Calculated properties

| formula | case | theory | remark | net Rh loading per cycle at T = 100 °C [atoms/nm²] |
|---|---|---|---|---|
| thermal ALD of rhodium on Rh(100) with [RhCl(PF3)2]2 as the precursor and NH3 as the co-reactant | doses: 10 Pa for 2 s then 100 Pa for 10 s, with 5 s purges | a mean-field microkinetic model on rev-vdW-DF2 (worse than guessing on published processes) | this model missed its lab check; depends on steps whose barriers are unknown; saturation is unsure, as dense layers rebuild the surface; no growth of Rh; that may be false, as this functional puts deposition too far uphill | 0.00 |